Within Boltzmann equation in r2SCAN+U, LaAl3(BO3)4 (R32) is found to have a share of the lattice thermal conductivity that is tunnelling between modes at 600 K by the Boltzmann equation in r2SCAN+U of 20.07 %, a ratio of the best direction's lattice thermal conductivity to the worst's at 600 K by the Boltzmann equation in r2SCAN+U of 1.15, a lattice thermal conductivity in its worst direction at 600 K by the Boltzmann equation in r2SCAN+U of 4.45 W/(m K), a mean width of the phonons, as a share of their frequency, at 600 K by the Boltzmann equation in r2SCAN+U of 2.43 % and a mean lattice thermal conductivity in r2SCAN+U at 600 K of 4.90 W/(m K).

Within Boltzmann equation in r2SCAN+U, MgVO3 (Cmcm) is found to have a share of the lattice thermal conductivity that is tunnelling between modes at 600 K by the Boltzmann equation in r2SCAN+U of 9.48 % and a mean width of the phonons, as a share of their frequency, at 600 K by the Boltzmann equation in r2SCAN+U of 3.98 %.

Within Boltzmann equation in r2SCAN+U, VP2O7 (C2/c, monoclinic) is found to have a share of the lattice thermal conductivity that is tunnelling between modes at 600 K by the Boltzmann equation in r2SCAN+U of 14.25 % and a mean width of the phonons, as a share of their frequency, at 600 K by the Boltzmann equation in r2SCAN+U of 2.74 %.

Within Boltzmann equation in r2SCAN+U, BaCr2(P2O7)2 (P-1) is found to have a share of the lattice thermal conductivity that is tunnelling between modes at 600 K by the Boltzmann equation in r2SCAN+U of 18.96 % and a mean width of the phonons, as a share of their frequency, at 600 K by the Boltzmann equation in r2SCAN+U of 2.50 %.